First-principles data

Compound; Symmetry; System; Functional; Result
BaPtGaSn2; I4mm; Eu substituting for Ba, 1 in 5; DFT (PBEsol); "DOS within ~0.4 eV of EF 0.580 states/eV per atom; spin polarisation near the Fermi level 40.00 %; cell spin magnetic moment 6.814 μB; largest local spin magnetic moment μ_spin 6.831 μB"
Fe2NiAl3; P4/mmm; substitutional tin impurity at the aluminum site (Sn_Al) (next to 6 Al, 4 Fe and 4 Ni), substitution level 1/12; DFT (PBEsol); "DOS within ~0.4 eV of EF 0.801 states/eV per atom; spin polarisation near the Fermi level -30.63 %; cell spin magnetic moment 2.892 μB; largest local spin magnetic moment μ_spin 0.433 μB"
Ba7Al4Ge9; Fmm2; neutral germanium vacancy (V_Ge) (site 3 of 5), supercell of 40 atoms; r2SCAN meta-GGA; DOS within ~0.4 eV of EF 0.318 states/eV per atom
TaWMo2N4; P-3m1; neutral tantalum vacancy (V_Ta), supercell of 32 atoms; DFT (PBEsol); DOS within ~0.4 eV of EF 0.373 states/eV per atom
In2Al2NAs3; Amm2; -; HSE06 hybrid DFT; DOS within ~0.4 eV of EF 0.101 states/eV per atom
ScRhAu2; P4/mmm; neutral Sc vacancy, 32-atom cell; r2SCAN+SOC; DOS within ~0.4 eV of EF 0.364 states/eV per atom
Nb2Ni2GeSi; P4mm; -; DFT (PBEsol); DOS within ~0.4 eV of EF 0.701 states/eV per atom
TiMnGa4; P4/mmm; -; DFT (PBEsol); DOS within ~0.4 eV of EF 0.352 states/eV per atom